Calculated properties

When PtSeS (P3m1) is calculated with r²SCAN+rVV10, the electron density-of-states effective mass is 0.98 m0, the effective density of states in the conduction band at 300 K is 2.4e+19 per cm³, the energy difference between the first and second conduction bands is 0.27 eV, the hole effective mass m$_{h}$* is 0.73 m0, the DOS effective mass m*$_{DOS}$ (holes) is 1.1 m0 and the effective valence band density of states (300 K) is 2.8e+19 per cm³. When Cr2Am(P2O7)2 (P-1) is calculated with r²SCAN+U, the electron density-of-states effective mass is 9.0 m0, the effective density of states in the conduction band at 300 K is 6.8e+20 per cm³, the spacing of the two lowest conduction bands in the spin channel of the CBM is 0.00 eV, the DOS effective mass m*$_{DOS}$ (holes) is 25 m0, the effective valence band density of states (300 K) is 3.1e+21 per cm³ and the energy offset ΔE to the next same-spin valence band is 0.10 eV. When PmYNb2O8 (I-4) is calculated with r2SCAN, the electron density-of-states effective mass is 9.1 m0, the effective density of states in the conduction band at 300 K is 6.9e+20 per cm³, the energy difference between the first and second conduction bands is 0.04 eV, the hole effective mass m$_{h}$* is 2.9 m0, the DOS effective mass m*$_{DOS}$ (holes) is 6.1 m0 and the effective valence band density of states (300 K) is 3.8e+20 per cm³. When Li$_{2}$PdF$_{6}$ (lithium palladium fluoride) (P4$_{2}$/mnm) is calculated with r2SCAN, the electron density-of-states effective mass is 17 m0, the effective density of states in the conduction band at 300 K is 1.7e+21 per cm³, the energy difference between the first and second conduction bands is 0.00 eV, the hole effective mass m$_{h}$* is 7.5 m0, the DOS effective mass m*$_{DOS}$ (holes) is 13 m0 and the effective valence band density of states (300 K) is 1.2e+21 per cm³. When Rb$_{6}$Ta$_{4}$S$_{25}$ (rubidium tantalum sulfide) (C2/c) is calculated with r²SCAN+rVV10, the electron density-of-states effective mass is 3.0 m0, the effective density of states in the conduction band at 300 K is 1.3e+20 per cm³, the energy difference between the first and second conduction bands is 0.25 eV, the DOS effective mass m*$_{DOS}$ (holes) is 13 m0, the effective valence band density of states (300 K) is 1.1e+21 per cm³ and the valence-band separation E$_{v1}$ − E$_{v2}$ is 0.00 eV. We ran r²SCAN+U+rVV10 on TlTiSnCl$_{6}$ (thallium titanium tin chloride) (C2/c) and found that its electron density-of-states effective mass is 9.0 m0, its effective density of states in the conduction band at 300 K is 6.8e+20 per cm³, its spacing of the two lowest conduction bands in the spin channel of the CBM is 0.00 eV, its energy separation to the opposite-spin conduction band minimum is 0.61 eV, its hole effective mass m$_{h}$* is 2.5 m0 and its DOS effective mass m*$_{DOS}$ (holes) is 1.4 m0. When KHg$_{2}$AlSe$_{4}$ (potassium mercury aluminum selenide) (I222) is calculated with r²SCAN+rVV10, the electron density-of-states effective mass is 0.25 m0, the effective density of states in the conduction band at 300 K is 3.1e+18 per cm³, the energy difference between the first and second conduction bands is 2.81 eV, the hole effective mass m$_{h}$* is 1.3 m0, the DOS effective mass m*$_{DOS}$ (holes) is 1.2 m0 and the effective valence band density of states (300 K) is 3.4e+19 per cm³. We ran r2SCAN on Zn$_{2}$InTaN$_{4}$ (zinc indium tantalum nitride) (Pmn2$_{1}$) and found that its electron density-of-states effective mass is 0.55 m0, its effective density of states in the conduction band at 300 K is 1e+19 per cm³, its energy difference between the first and second conduction bands is 1.46 eV, its hole effective mass m$_{h}$* is 1.5 m0, its DOS effective mass m*$_{DOS}$ (holes) is 1.4 m0 and its effective valence band density of states (300 K) is 4.3e+19 per cm³. When ZnNiGeO$_{4}$ (P4$_{1}$22) is calculated with r²SCAN+U, the electron density-of-states effective mass is 0.30 m0, the effective density of states in the conduction band at 300 K is 4.1e+18 per cm³, the spacing of the two lowest conduction bands in the spin channel of the CBM is 1.39 eV, the hole effective mass m$_{h}$* is 4.7 m0, the DOS effective mass m*$_{DOS}$ (holes) is 7.7 m0 and the effective valence band density of states (300 K) is 5.4e+20 per cm³. When Ag$_{5}$Cr$_{2}$F$_{12}$ (silver chromium fluoride) (C2/m) is calculated with r²SCAN+U, the electron density-of-states effective mass is 6.4 m0, the effective density of states in the conduction band at 300 K is 4.1e+20 per cm³, the spacing of the two lowest conduction bands in the spin channel of the CBM is 1.50 eV, the hole effective mass m$_{h}$* is 9.1 m0, the DOS effective mass m*$_{DOS}$ (holes) is 7.8 m0 and the effective valence band density of states (300 K) is 5.5e+20 per cm³. When Li$_{2}$CeMoO$_{4}$ (lithium cerium molybdenum oxide) (I$\bar{4}$m2) is calculated with r²SCAN+U, the electron density-of-states effective mass is 2.4 m0, the effective density of states in the conduction band at 300 K is 9.4e+19 per cm³, the spacing of the two lowest conduction bands in the spin channel of the CBM is 0.26 eV, the DOS effective mass m*$_{DOS}$ (holes) is 34 m0, the effective valence band density of states (300 K) is 5e+21 per cm³ and the energy offset ΔE to the next same-spin valence band is 2.24 eV. When Sn$_{2}$VCl$_{6}$ (tin vanadium chloride) (P2$_{1}$/c) is calculated with r²SCAN+U+rVV10, the electron density-of-states effective mass is 1.9 m0, the effective density of states in the conduction band at 300 K is 6.4e+19 per cm³, the spacing of the two lowest conduction bands in the spin channel of the CBM is 0.08 eV, the hole effective mass m$_{h}$* is 37 m0, the DOS effective mass m*$_{DOS}$ (holes) is 16 m0 and the effective valence band density of states (300 K) is 1.6e+21 per cm³. We ran r2SCAN on LiTiON (Pmmn) and found that its electron density-of-states effective mass is 3.3 m0, its effective density of states in the conduction band at 300 K is 1.5e+20 per cm³, its energy difference between the first and second conduction bands is 0.00 eV, its hole effective mass m$_{h}$* is 0.39 m0, its DOS effective mass m*$_{DOS}$ (holes) is 1.1 m0 and its effective valence band density of states (300 K) is 2.8e+19 per cm³. When Na$_{3}$TiV$_{3}$O$_{8}$ (sodium titanium vanadium oxide) (C2/m) is calculated with r²SCAN+U, the electron density-of-states effective mass is 1.7 m0, the effective density of states in the conduction band at 300 K is 5.6e+19 per cm³, the spacing of the two lowest conduction bands in the spin channel of the CBM is 0.42 eV, the energy separation to the opposite-spin conduction band minimum is 0.08 eV, the hole effective mass m$_{h}$* is 2.9 m0 and the DOS effective mass m*$_{DOS}$ (holes) is 2.4 m0. When CsHoS$_{2}$ (cesium holmium sulfide) (R$\bar{3}$m) is calculated with r²SCAN+rVV10, the electron density-of-states effective mass is 1.1 m0, the effective density of states in the conduction band at 300 K is 3e+19 per cm³, the energy difference between the first and second conduction bands is 2.04 eV, the hole effective mass m$_{h}$* is 0.92 m0, the DOS effective mass m*$_{DOS}$ (holes) is 1.9 m0 and the effective valence band density of states (300 K) is 6.4e+19 per cm³. When mercury sulfide (HgS) (I$\bar{4}$3m) is calculated with r²SCAN+rVV10, the electron density-of-states effective mass is 0.075 m0, the effective density of states in the conduction band at 300 K is 5.1e+17 per cm³, the energy difference between the first and second conduction bands is 3.17 eV, the hole effective mass m$_{h}$* is 1.3 m0, the DOS effective mass m*$_{DOS}$ (holes) is 2.4 m0 and the effective valence band density of states (300 K) is 9.6e+19 per cm³. We ran r²SCAN+U on SrFeTeO6 (P-31c) and found that its electron density-of-states effective mass is 1.1 m0, its effective density of states in the conduction band at 300 K is 2.7e+19 per cm³, its spacing of the two lowest conduction bands in the spin channel of the CBM is 0.00 eV, its energy separation to the opposite-spin conduction band minimum is 1.33 eV, its hole effective mass m$_{h}$* is 3.8 m0 and its DOS effective mass m*$_{DOS}$ (holes) is 2.4 m0. We ran r²SCAN+rVV10 on C$_{14}$H$_{12}$N$_{2}$O$_{3}$ (Cc) and found that its electron density-of-states effective mass is 7.3 m0, its effective density of states in the conduction band at 300 K is 4.9e+20 per cm³, its energy difference between the first and second conduction bands is 0.00 eV, its hole effective mass m$_{h}$* is 4.1 m0, its DOS effective mass m*$_{DOS}$ (holes) is 12 m0 and its effective valence band density of states (300 K) is 1.1e+21 per cm³. When K2AgGaF6 (potassium silver gallium fluoride) (Fm-3m) is calculated with r2SCAN, the electron density-of-states effective mass is 0.50 m0, the effective density of states in the conduction band at 300 K is 8.8e+18 per cm³, the energy difference between the first and second conduction bands is 4.46 eV, the hole effective mass m$_{h}$* is 2.9 m0, the DOS effective mass m*$_{DOS}$ (holes) is 13 m0 and the effective valence band density of states (300 K) is 1.2e+21 per cm³. We ran r²SCAN+U on K$_{3}$ZnNi$_{2}$F$_{9}$ (potassium zinc nickel fluoride) (P4/mmm) and found that its electron density-of-states effective mass is 7.7 m0, its effective density of states in the conduction band at 300 K is 5.4e+20 per cm³, its spacing of the two lowest conduction bands in the spin channel of the CBM is 0.00 eV, its hole effective mass m$_{h}$* is 1.2 m0, its DOS effective mass m*$_{DOS}$ (holes) is 2.0 m0 and its effective valence band density of states (300 K) is 7.1e+19 per cm³. When BaCdGeSe$_{4}$ (Ama2) is calculated with r²SCAN+rVV10, the electron density-of-states effective mass is 0.47 m0, the effective density of states in the conduction band at 300 K is 8e+18 per cm³, the energy difference between the first and second conduction bands is 0.73 eV, the hole effective mass m$_{h}$* is 0.94 m0, the DOS effective mass m*$_{DOS}$ (holes) is 1.3 m0 and the effective valence band density of states (300 K) is 3.9e+19 per cm³. We ran r²SCAN+rVV10 on Ba$_{3}$Bi$_{2}$S$_{7}$ (barium bismuth sulfide) (C2/m) and found that its electron density-of-states effective mass is 1.4 m0, its effective density of states in the conduction band at 300 K is 4.3e+19 per cm³, its energy difference between the first and second conduction bands is 0.33 eV, its hole effective mass m$_{h}$* is 3.2 m0, its DOS effective mass m*$_{DOS}$ (holes) is 7.8 m0 and its effective valence band density of states (300 K) is 5.5e+20 per cm³. We ran r2SCAN on Cs$_{2}$Sb$_{2}$O$_{5}$ (P1) and found that its electron density-of-states effective mass is 1.7 m0, its effective density of states in the conduction band at 300 K is 5.4e+19 per cm³, its energy difference between the first and second conduction bands is 0.50 eV, its hole effective mass m$_{h}$* is 8.2 m0, its DOS effective mass m*$_{DOS}$ (holes) is 11 m0 and its effective valence band density of states (300 K) is 9.3e+20 per cm³. When Fr$_{2}$NaLuI$_{6}$ (francium sodium lutetium iodide) (Fm$\bar{3}$m) is calculated with r²SCAN+rVV10, the electron density-of-states effective mass is 4.0 m0, the effective density of states in the conduction band at 300 K is 2e+20 per cm³, the energy difference between the first and second conduction bands is 0.00 eV, the hole effective mass m$_{h}$* is 1.3 m0, the DOS effective mass m*$_{DOS}$ (holes) is 5.3 m0 and the effective valence band density of states (300 K) is 3e+20 per cm³. When KCa7Si3O12F3 (P31c) is calculated with r2SCAN, the electron density-of-states effective mass is 0.60 m0, the effective density of states in the conduction band at 300 K is 1.2e+19 per cm³, the energy difference between the first and second conduction bands is 1.12 eV, the hole effective mass m$_{h}$* is 14 m0, the DOS effective mass m*$_{DOS}$ (holes) is 11 m0 and the effective valence band density of states (300 K) is 9.2e+20 per cm³. We ran r²SCAN+U on Sr$_{3}$MnFeO$_{7}$ (strontium manganese iron oxide) (I4mm) and found that its electron density-of-states effective mass is 1.5 m0, its effective density of states in the conduction band at 300 K is 4.6e+19 per cm³, its spacing of the two lowest conduction bands in the spin channel of the CBM is 0.14 eV, its energy separation to the opposite-spin conduction band minimum is 0.22 eV, its hole effective mass m$_{h}$* is 0.51 m0 and its DOS effective mass m*$_{DOS}$ (holes) is 1.4 m0. We ran r²SCAN+rVV10 on NBrCl (P$\bar{1}$) and found that its electron density-of-states effective mass is 4.8 m0, its effective density of states in the conduction band at 300 K is 2.6e+20 per cm³, its energy difference between the first and second conduction bands is 0.33 eV, its hole effective mass m$_{h}$* is 1.8 m0, its DOS effective mass m*$_{DOS}$ (holes) is 2.4 m0 and its effective valence band density of states (300 K) is 9.6e+19 per cm³. When Tl$_{2}$CaMgBr$_{6}$ (thallium calcium magnesium bromide) (R$\bar{3}$) is calculated with r²SCAN+rVV10, the electron density-of-states effective mass is 0.74 m0, the effective density of states in the conduction band at 300 K is 1.6e+19 per cm³, the energy difference between the first and second conduction bands is 0.14 eV, the hole effective mass m$_{h}$* is 2.7 m0, the DOS effective mass m*$_{DOS}$ (holes) is 7.4 m0 and the effective valence band density of states (300 K) is 5e+20 per cm³. We ran r²SCAN+rVV10 on C$_{32}$H$_{16}$GeI$_{2}$N$_{8}$ (P$\bar{1}$) and found that its electron density-of-states effective mass is 4.8 m0, its effective density of states in the conduction band at 300 K is 2.6e+20 per cm³, its energy difference between the first and second conduction bands is 0.01 eV, its hole effective mass m$_{h}$* is 5.5 m0, its DOS effective mass m*$_{DOS}$ (holes) is 4.5 m0 and its effective valence band density of states (300 K) is 2.4e+20 per cm³. We ran r2SCAN on Ruddlesden–Popper Li$_{2}$SrNb$_{2}$O$_{7}$ (Cmcm) and found that its electron density-of-states effective mass is 1.5 m0, its effective density of states in the conduction band at 300 K is 4.6e+19 per cm³, its energy difference between the first and second conduction bands is 0.04 eV, its hole effective mass m$_{h}$* is 4.8 m0, its DOS effective mass m*$_{DOS}$ (holes) is 6.1 m0 and its effective valence band density of states (300 K) is 3.7e+20 per cm³. When C$_{4}$H$_{4}$Br$_{4}$O$_{4}$Pb$_{3}$ (Pbcn) is calculated with r²SCAN+rVV10, the electron density-of-states effective mass is 4.7 m0, the effective density of states in the conduction band at 300 K is 2.6e+20 per cm³, the energy difference between the first and second conduction bands is 0.00 eV, the hole effective mass m$_{h}$* is 2.0 m0, the DOS effective mass m*$_{DOS}$ (holes) is 3.0 m0 and the effective valence band density of states (300 K) is 1.3e+20 per cm³. When C$_{6}$H$_{7}$N$_{3}$ (P2$_{1}$/c) is calculated with r²SCAN+rVV10, the electron density-of-states effective mass is 3.8 m0, the effective density of states in the conduction band at 300 K is 1.9e+20 per cm³, the energy difference between the first and second conduction bands is 0.00 eV, the hole effective mass m$_{h}$* is 4.0 m0, the DOS effective mass m*$_{DOS}$ (holes) is 6.9 m0 and the effective valence band density of states (300 K) is 4.5e+20 per cm³.